Simulation summary

r2SCAN+rVV10 predicts that the anhydrous lithium hydroxide (10-13) surface (P-3m1, No. 164) has an E<sub>surf</sub> of 0.29 J m⁻².
r2SCAN predicts that MgZrN<sub>2</sub> (magnesium zirconium nitride) (P3m1, No. 156) has a K<sub>0</sub> of 176 GPa.
HSE06, with the vacuum from r2SCAN+rVV10 gives the (001) surface of Cu3Al2Se4Br (I-4m2) an E<sub>vac</sub> − E<sub>VBM</sub> (HSE06) of 5.56 eV and a depth of the HSE06 conduction band edge below the vacuum level at the most stable surface of 3.53 eV.
r2SCAN gives Ru<sub>4</sub>SiP (Pmn2<sub>1</sub>, No. 31) (remark: the magnetic order is undecided) a largest site-resolved magnetic moment of 0.16 Bohr magnetons, a saturation magnetic polarisation J<sub>s</sub> of 0.05 T, a spin polarization ratio at the Fermi energy (absolute value) of 5 % and an energy change from FM to the most stable non-FM ordering of 1 meV per magnetic atom.
RPBE harmonic vibrations predicts that Pt/Co/Ir(111) at −2% strain, 200 °C has a C–O stretch frequency of on-top CO of 2055 cm-1.
r2SCAN predicts that Si: silicon with 3 B added and 1 Si removed, in charge state −1, structure 55c7c5 has an energy relative to the starting structure of -1.00 eV.
r2SCAN predicts that 1125 °C-annealed AlN with a GaN content of 9% and beryllium doping of 10^15.2 cm⁻³ (growth conditions: 1125 °C, anion share 1, 10^0 bar hydrogen) (remark: hydrogen from H2 or its compound with the anion, whichever gives it the lower chemical potential) has a Fermi energy at 300 K of 0.297 eV and an acceptor energy level of 0.278 eV.
Experiment gives CuAl2 (I4/mcm) a density of 4.35 g/cm³. r2SCAN predicts that fluorite-type copper dialuminide has a crystallographic density D<sub>x</sub> of 4.14 g/cm^3, an E<sub>hull</sub> (compound itself excluded from the hull) of -51 meV/atom, a cohesive energy E<sub>c</sub> of 3.90 eV per atom and a DOS at E<sub>F</sub> of 0.27 per eV per atom.
r2SCAN gives potassium dihydrogen orthovanadate (Fdd2, No. 43) a r2SCAN-calculated ε<sub>inf</sub> of 2.57.
In the lab, LiOH·H2O (C2/m) shows a density of 1510 kg/m³, or 1.51 g/cm³ (monoclinic, 298 K). r2SCAN predicts that LiOH·H2O (C2/m) has a crystallographic density D<sub>x</sub> of 1.55 g/cm^3, an E<sub>hull</sub> (compound itself excluded from the hull) of -18 meV/atom and a cohesive energy E<sub>c</sub> of 3.74 eV per atom.
PBE gives the zirconium Σ7(21-30) grain boundary co-doped with beryllium and nickel a grain boundary energy (GBE) of -0.452 J m⁻², an average segregation energy of -1.37 eV per solute and an e<sub>GB</sub> of 0.496 angstrom.
PBE predicts that the Cs-Rh-Pb compound CsRhPb<sub>4</sub> (I4/mcm, No. 140) has a crystallographic density D<sub>x</sub> of 8.25 g/cm^3, a cohesive energy E<sub>c</sub> of 3.19 eV per atom and a DOS at E<sub>F</sub> of 0.26 per eV per atom.